Simulation summary

Task: estimate the r²SCAN result for an O atom (bonded to 1 In and 3 Zn; 2.87 Å from the defect) at an O vacancy (charge +2; the missing O was bonded to 2 In and 2 Zn; nearest metals Zn at 2.0 Å, In at 2.4 Å, Zn at 2.6 Å, In at 2.9 Å and Zn at 3.3 Å) in amorphous ternary oxide containing indium and zinc in a mole ratio of 1 to 5 (remark: not checked against measurements; a learned potential made the glass; without the cell's charged background, about 0.2 eV higher per unit of positive charge; with the core hole its sign may differ).
Answer: initial-state oxygen 1s core-electron binding energy minus its mean value in the film without defects 0.44 eV and initial-state ΔBE(O 1s) vs. the same atom without the defect 0.18 eV